{"compound": "SrCaCr2Bi4", "space_group": "P4mm, no. 99", "method": "LDA", "remark": "not the ground state", "spin polarization around the Fermi energy [%]": -21.08, "maximum site-projected spin moment [Bohr magnetons]": 2.527}
{"compound": "WReS2Te2", "space_group": "P-6m2", "method": "optB88-vdW", "E_f [eV atom⁻¹]": -0.2}
{"compound": "SnGe2N4", "space_group": "R3m", "method": "PET-OMAD-S (machine-learned potential)", "elastic tensor component C44 [GPa]": 124.3, "isotropic Poisson ratio (VRH)": 0.227, "Vickers hardness predicted by an empirical model [GPa]": 20.12, "longitudinal wave velocity of the polycrystalline aggregate [km/s]": 7.413, "polycrystalline shear wave velocity [km/s]": 4.406, "Debye temperature from elastic constants [K]": 651.9}
{"compound": "WMoTe4", "space_group": "P-6m2", "system": "+3% biaxial strain in the (0001) plane", "method": "HSE06@PBE", "calculated lowest direct band-gap energy E_dir [eV]": 1.221}
{"compound": "SnSiC2", "space_group": "P63mc", "system": "-2.4% biaxial strain in the (0001) plane", "method": "GGA-PBE", "calculated energy gap [eV]": 0.9}
{"compound": "In3GaSe4", "space_group": "P3m1, no. 156", "system": "biaxially strained by -2% in the (0001) plane", "method": "PET-OMat-S+D3(BJ) (machine-learned potential)", "mean atomic volume [Å^3/atom]": 27}
{"compound": "germanium(IV) selenide", "system": "sheet, ε_biax = +3.2% in plane", "method": "GGA-PBE", "strain energy [meV atom⁻¹]": 16.92, "mean in-plane 2D stress (positive = tensile) [N/m]": 2.422}
{"compound": "SrCu2O2", "space_group": "I4_1/amd, no. 141", "system": "+1.6% equibiaxial strain in (001), other strain components zero", "method": "GGA-PBE", "static dielectric constant κ": 19}
{"compound": "K3TaO8", "space_group": "I-42m, no. 121", "system": "biaxially strained by -0.8% in the (001) plane", "method": "SCAN", "remark": "doubtful", "mh* (harmonic average over directions) [mₑ]": 3.793}
{"compound": "SnGe2C", "space_group": "R3m, no. 160", "method": "AM05", "E_f [eV atom⁻¹]": 0.5}
{"compound": "CdHg2", "space_group": "P6/mmm", "method": "GGA-PBEsol", "ρλ along the c-axis [10⁻¹⁶ Ω m²]": 8.321}
{"compound": "Ag2TaNbO6", "space_group": "P4/m, no. 83", "method": "GGA-PBEsol", "electron effective mass m* [mₑ]": 0.37}
{"compound": "Na2H8AsPO10", "space_group": "Pm, no. 6", "system": "at 6 GPa", "method": "LAK", "remark": "doubtful: the cell isn't fully relaxed", "mean atomic volume [Å^3/atom]": 9}
{"compound": "CdZn4S4Se", "space_group": "R3m, no. 160", "system": "biaxially strained by -0.75% in the (0001) plane", "method": "GGA-PBE", "mh* (harmonic average over directions) [mₑ]": 0.346}
{"compound": "Mg2SnCdS4", "space_group": "P4/mmm, no. 123", "method": "MACE-MPA-0 (machine-learned potential)", "minimum optical phonon frequency ω_min at the Γ point (imaginary modes negative) [1/cm]": -36.12}
{"compound": "MgCdCu2O4", "space_group": "P3m1, no. 156", "method": "GGA-PBE", "calculated energy gap [eV]": 0.0}
{"compound": "B5P3As2", "space_group": "R3m", "system": "-1.5% uniaxial strain along [0001]", "method": "GGA-PBEsol", "minimum optical phonon frequency ω_min at the Γ point (imaginary modes negative) [1/cm]": 106.0, "mean clamped-ion dielectric constant": 9.559, "polarization-averaged long-wavelength refractive index": 3.092, "optical anisotropy Δn (ne − no)": -0.018}
{"compound": "Ga4TeSe2S", "space_group": "P3m1", "method": "PET-OMat-S+D3(BJ) (machine-learned potential)", "compression modulus [GPa]": 30}
{"compound": "Cd5HgS3Te3", "space_group": "P3m1, no. 156", "system": "biaxially strained by +1% in the (11-20) plane", "method": "Stillinger-Weber (force field)", "strain energy [meV atom⁻¹]": 1.573, "average in-plane normal stress (+ tensile, − compressive) [GPa]": 0.872}
{"compound": "Hf2SnSiO8", "space_group": "P-1, no. 2", "system": "biaxially strained by +0.5% in the (010) plane", "method": "GGA-PBE", "calculated energy gap [eV]": 2.9}
{"compound": "Cs2RbMnF5", "space_group": "P4/mbm, no. 127", "method": "r²SCAN", "net magnetization [μB/atom]": 0.6}
{"compound": "HfZrSn2O8", "space_group": "Pm, no. 6", "method": "r²SCAN", "remark": "doubtful: it includes the strain energy of another functional's geometry", "E_f [eV atom⁻¹]": -2.6}
{"compound": "beta-strontium disilicide", "space_group": "I4_1/amd, no. 141", "system": "biaxially strained by -1.5% in the (110) plane", "observed": "SrSi2 (α-ThSi2 type, I41/amd): a = 4.438, c = 13.83 Å (high-pressure high-temperature synthesised form, X-ray diffraction), density 3.51 g/cm³ (high-pressure high-temperature synthesised form, X-ray diffraction)", "method": "GGA-PBE", "lattice constant a [angstrom]": 4.450, "lattice constant c [angstrom]": 13.62, "mass density [g/cm^3]": 3.541, "average nearest-neighbor distance [angstrom]": 2.599, "smallest first-neighbour distance of silicon [angstrom]": 2.318, "longest Si–neighbour distance in the first coordination sphere [angstrom]": 2.477}
{"compound": "BiSb3SeTe5", "space_group": "Cm", "system": "-4.5% biaxial strain in the (100) plane, other dimensions held", "method": "PBE+D3(BJ)", "strain energy [meV atom⁻¹]": 43.94, "average in-plane normal stress (+ tensile, − compressive) [GPa]": -5.407}
{"compound": "GaAlPSb", "space_group": "P3m1, no. 156", "method": "GGA-PBEsol", "elastic tensor component C44 [GPa]": 27.39}
{"compound": "Cd3B2Ge3C2", "space_group": "P-6m2, no. 187", "method": "PET-OMAD-S (machine-learned potential)", "mean atomic volume [Å^3/atom]": 15}
{"compound": "zincblende indium(III) phosphide", "space_group": "F-43m, no. 216", "system": "+2% uniaxial strain parallel to [111]", "observed": "unstrained InP (F-43m): electron mass 0.077 m_e (conductivity)", "method": "PBE+D3(BJ)", "electron effective mass m* [mₑ]": 0.04}
{"compound": "Sc2GeHfO6", "space_group": "R-3, no. 148", "system": "at 3 GPa", "method": "GGA-PBE", "electron effective mass m* [mₑ]": 1.24}
{"compound": "HfTiSi2O8", "space_group": "Pmmm", "system": "-1.5% biaxial strain in the (010) plane", "method": "r²SCAN", "mean atomic volume [Å^3/atom]": 9}
{"compound": "HfMoCN", "space_group": "P3m1, no. 156", "method": "LAK", "DOS near EF (about ±0.2 eV) [states/eV per atom]": 0.348, "⟨vF⟩ [10⁵ m/s]": 3.934}
{"compound": "Ga2TeSe", "space_group": "P6_3mc, no. 186", "method": "rev-vdW-DF2", "mean atomic volume [Å^3/atom]": 28}
{"compound": "Fe6GaSn", "space_group": "P-6m2, no. 187", "system": "at 5 GPa", "method": "GGA-PBEsol", "net magnetization [μB/atom]": 1.6}